Calculated properties

- TeSe (P1, #1), conduction-band electrons: r2SCAN + spin-orbit coupling (remark: The undoped crystal's own electrons and holes change the coefficient by 10 μV/K or more up to 10¹⁸ per cm³ at 600 K and up to 10¹⁹ at 900 K, and the second set's often at heavier doping and lower temperature too. Those values hang on the gap, and on giving electrons and holes the same relaxation time. r2SCAN usually makes a gap too narrow. HSE06 gives these bands a gap of 0.86 eV) thermopower at room temperature for a doping level of 1e+18 cm⁻³ -313 uV/K, thermopower at room temperature for a doping level of 1e+19 cm⁻³ -148 uV/K, thermopower at room temperature for a doping level of 1e+20 cm⁻³ -74 uV/K, thermopower at room temperature for a doping level of 1e+21 cm⁻³ -52 uV/K
- Ba6BiP3 (barium bismuth phosphide) (P21/m, #11), conduction-band electrons: HSE06 + spin-orbit coupling thermopower at room temperature for a doping level of 1e+18 cm⁻³ -442 uV/K, thermopower at room temperature for a doping level of 1e+19 cm⁻³ -250 uV/K, thermopower at room temperature for a doping level of 1e+20 cm⁻³ -110 uV/K, thermopower at room temperature for a doping level of 1e+21 cm⁻³ -42 uV/K
- thoreaulite (SnTa2O6), valence-band holes: HSE06 + spin-orbit coupling thermopower at room temperature for a doping level of 1e+18 cm⁻³ 559 uV/K, thermopower at room temperature for a doping level of 1e+19 cm⁻³ 361 uV/K, thermopower at room temperature for a doping level of 1e+20 cm⁻³ 171 uV/K, thermopower at room temperature for a doping level of 1e+21 cm⁻³ 41 uV/K
- SrLa2WO7 (strontium lanthanum tungsten oxide) (P21/c, #14), conduction-band electrons: HSE06 + spin-orbit coupling (remark: The electrons are so heavy that they may hop rather than move in bands, which the calculation assumes) thermopower at room temperature for a doping level of 1e+18 cm⁻³ -696 uV/K, thermopower at room temperature for a doping level of 1e+19 cm⁻³ -498 uV/K, thermopower at room temperature for a doping level of 1e+20 cm⁻³ -303 uV/K, thermopower at room temperature for a doping level of 1e+21 cm⁻³ -128 uV/K
- cubic NiP2 (Pa-3, #205), conduction-band electrons: HSE06 + spin-orbit coupling thermopower at room temperature for a doping level of 1e+18 cm⁻³ 107 uV/K, thermopower at room temperature for a doping level of 1e+19 cm⁻³ 98 uV/K, thermopower at room temperature for a doping level of 1e+20 cm⁻³ -43 uV/K, thermopower at room temperature for a doping level of 1e+21 cm⁻³ -45 uV/K
- Rb2Pd3S4 (rubidium palladium sulfide) (Fmmm, #69), conduction-band electrons: r2SCAN + spin-orbit coupling (remark: The undoped crystal's own electrons and holes change the coefficient by 10 μV/K or more up to 10¹⁸ per cm³ at 900 K, and the second set's often at heavier doping and lower temperature too. Those values hang on the gap, and on giving electrons and holes the same relaxation time. r2SCAN usually makes a gap too narrow. HSE06 gives these bands a gap of 2.20 eV) thermopower at room temperature for a doping level of 1e+18 cm⁻³ -622 uV/K, thermopower at room temperature for a doping level of 1e+19 cm⁻³ -425 uV/K, thermopower at room temperature for a doping level of 1e+20 cm⁻³ -239 uV/K, thermopower at room temperature for a doping level of 1e+21 cm⁻³ -88 uV/K
- SrHfO3 (strontium hafnium oxide) (R-3c, #167), conduction-band electrons: HSE06 + spin-orbit coupling thermopower at room temperature for a doping level of 1e+18 cm⁻³ -452 uV/K, thermopower at room temperature for a doping level of 1e+19 cm⁻³ -262 uV/K, thermopower at room temperature for a doping level of 1e+20 cm⁻³ -124 uV/K, thermopower at room temperature for a doping level of 1e+21 cm⁻³ -48 uV/K
- LiInSiO4 (Pnma), holes: r2SCAN + spin-orbit coupling thermopower at room temperature for a doping level of 1e+18 cm⁻³ 741 uV/K, thermopower at room temperature for a doping level of 1e+19 cm⁻³ 543 uV/K, thermopower at room temperature for a doping level of 1e+20 cm⁻³ 346 uV/K, thermopower at room temperature for a doping level of 1e+21 cm⁻³ 158 uV/K
- Ba3Bi2O8 (barium bismuth oxide) (R-3m, #166), conduction-band electrons: r2SCAN + spin-orbit coupling thermopower at room temperature for a doping level of 1e+18 cm⁻³ -372 uV/K, thermopower at room temperature for a doping level of 1e+19 cm⁻³ -185 uV/K, thermopower at room temperature for a doping level of 1e+20 cm⁻³ -57 uV/K
- BaTi4O9 (barium titanium oxide) (Pmmn, #59), valence-band holes: r2SCAN + spin-orbit coupling (remark: The holes are so heavy that they may hop rather than move in bands, which the calculation assumes) thermopower at room temperature for a doping level of 1e+18 cm⁻³ 761 uV/K, thermopower at room temperature for a doping level of 1e+19 cm⁻³ 562 uV/K, thermopower at room temperature for a doping level of 1e+20 cm⁻³ 366 uV/K, thermopower at room temperature for a doping level of 1e+21 cm⁻³ 184 uV/K
- PtP2S6 (C2, #5), valence-band holes: HSE06 + spin-orbit coupling thermopower at room temperature for a doping level of 1e+18 cm⁻³ 542 uV/K, thermopower at room temperature for a doping level of 1e+19 cm⁻³ 346 uV/K, thermopower at room temperature for a doping level of 1e+20 cm⁻³ 173 uV/K, thermopower at room temperature for a doping level of 1e+21 cm⁻³ 73 uV/K
- ScVO4 (scandium vanadium oxide) (P2/c, #13), valence-band holes: r2SCAN + spin-orbit coupling thermopower at room temperature for a doping level of 1e+18 cm⁻³ 621 uV/K, thermopower at room temperature for a doping level of 1e+19 cm⁻³ 423 uV/K, thermopower at room temperature for a doping level of 1e+20 cm⁻³ 233 uV/K, thermopower at room temperature for a doping level of 1e+21 cm⁻³ 77 uV/K
- hexagonal RhB, valence-band holes: HSE06 + spin-orbit coupling thermopower at room temperature for a doping level of 1e+18 cm⁻³ 0 uV/K, thermopower at room temperature for a doping level of 1e+19 cm⁻³ 0 uV/K, thermopower at room temperature for a doping level of 1e+20 cm⁻³ 0 uV/K, thermopower at room temperature for a doping level of 1e+21 cm⁻³ 0 uV/K
- BaMg4Ge3 (P4/mmm), holes: r2SCAN + spin-orbit coupling (remark: The undoped crystal's own electrons and holes change the coefficient by 10 μV/K or more up to 10²⁰ per cm³ at 300 K, up to 10²¹ at 600 K and up to 10²¹ at 900 K, and the second set's often at heavier doping and lower temperature too. Those values hang on the overlap, and on giving electrons and holes the same relaxation time. r2SCAN can close a real gap. HSE06 gives these bands no gap) thermopower at room temperature for a doping level of 1e+18 cm⁻³ 32 uV/K, thermopower at room temperature for a doping level of 1e+19 cm⁻³ 33 uV/K, thermopower at room temperature for a doping level of 1e+20 cm⁻³ 41 uV/K, thermopower at room temperature for a doping level of 1e+21 cm⁻³ 48 uV/K
- NbOI3 (C2, #5), conduction-band electrons: HSE06 + spin-orbit coupling thermopower at room temperature for a doping level of 1e+18 cm⁻³ -699 uV/K, thermopower at room temperature for a doping level of 1e+19 cm⁻³ -500 uV/K, thermopower at room temperature for a doping level of 1e+20 cm⁻³ -302 uV/K, thermopower at room temperature for a doping level of 1e+21 cm⁻³ -101 uV/K
- vacancy-ordered double perovskite Cs2PtCl6 (Fm-3m), electrons: HSE06 + spin-orbit coupling thermopower at room temperature for a doping level of 1e+18 cm⁻³ -561 uV/K, thermopower at room temperature for a doping level of 1e+19 cm⁻³ -364 uV/K, thermopower at room temperature for a doping level of 1e+20 cm⁻³ -178 uV/K, thermopower at room temperature for a doping level of 1e+21 cm⁻³ -51 uV/K